1. GeSi3 (P-4m2), interstitial Ag, an ordered alloy: r2SCAN with HSE06 band edges + a hydrogenic model with r2SCAN's band mass (remark: a lower state may be missing; less sure for a partly filled d or f shell; this method missed its lab check) transition level above valence band (+1/0) 0.90 eV, transition level below conduction band (+1/0) 0.03 eV
2. baddeleyite (zirconia), (Si_{Zr}–Oᵢ) defect complex, lowest-energy structure taken separately for each charge: HSE (remark: not checked against measurements) transition level above valence band (+1/0) 1.32 eV, pressure coefficient of the transition level's height above the valence band (+1/0) -6 meV/GPa, pressure coefficient of the transition level's depth below the conduction band (+1/0) 3 meV/GPa
3. monoclinic HfO2 (P21/c), interstitial Li, net spin 0 μB at charge +1 and 1 μB at charge 0: r²SCAN (remark: one charge is never the lowest (negative U); this method missed its lab check) transition level above valence band (+1/0) 4.57 eV, transition level below conduction band (+1/0) 0.02 eV
4. diamond (carbon), Zn_{C}, lowest-energy structure taken separately for each charge: r²SCAN transition level above valence band (-1/-2) 2.60 eV, pressure coefficient of the transition level's height above the valence band (-1/-2) 2 meV/GPa, pressure coefficient of the transition level's depth below the conduction band (-1/-2) 3 meV/GPa
5. 4H-silicon carbide, K_{C}, substitutional site 2b, coordination number 4 with Si ligands, mean bond length at the site 1.88 Å: DD-RSH-CAM (remark: a lower state may be missing) transition level above valence band (+2/+1) 1.61 eV, transition level below conduction band (+2/+1) 1.73 eV
6. Mo-site Ir in free-standing 2H-MoS₂ single layer: r2SCAN+rVV10 + spin-orbit coupling (remark: such values missed their lab check) transition level above valence band (+2/+1) -0.36 eV, transition level below conduction band (+2/+1) 2.09 eV, transition level relative to the vacuum level (+2/+1) -6.49 eV, transition level above valence band (+1/0) 0.69 eV, transition level below conduction band (+1/0) 1.04 eV, transition level relative to the vacuum level (+1/0) -5.44 eV
7. 2% biaxially tensile-strained free-standing ML 2H-WSe₂ containing one Se_W defect: r2SCAN+rVV10 (remark: such values missed their lab check) transition level above valence band (+1/0) 0.03 eV, transition level below conduction band (+1/0) 1.43 eV, transition level relative to the vacuum level (+1/0) -5.41 eV, transition level above valence band (0/-1) 1.22 eV, transition level below conduction band (0/-1) 0.24 eV, transition level relative to the vacuum level (0/-1) -4.22 eV
8. zincblende Ge₀.₅Si₀.₅, Pd_{Ge}: HSE (remark: less sure for a partly filled d or f shell) transition level above valence band (0/-1) 0.65 eV, transition level below conduction band (0/-1) 0.44 eV
9. magnesium interstitial in amorphous Si₂N₂O, lowest-energy site per supercell, averaged over supercells: r2SCAN+rVV10 on r2SCAN geometries (remark: not checked against measurements; a learned potential made the glass; the guest binds to a flaw of the glass in some cells) transition level above valence band (+2/0) 1.38 eV
10. an extra Cu atom in amorphous TiO2, mean over cells' lowest sites: DD-PBE0 on r2SCAN geometries (remark: not checked against measurements; a learned potential made the glass) transition level above valence band (+2/+1) 2.58 eV
11. diamond cubic silicon, (Ga_{Si}–Pt_{Si}) defect complex, μ_tot(q = +1) = 0 μB, μ_tot(q = 0) = 1 μB: HISS (remark: this method missed its lab check) transition level above valence band (+1/0) 0.53 eV, transition level below conduction band (+1/0) 0.89 eV
12. β-Si3N4 (P63/m), interstitial Si, net spin 1 μB at charge +1 and 0 μB at charge 0: r²SCAN (remark: the spin is unsure; this method missed its lab check) transition level above valence band (+1/0) 2.97 eV, transition level below conduction band (+1/0) 2.02 eV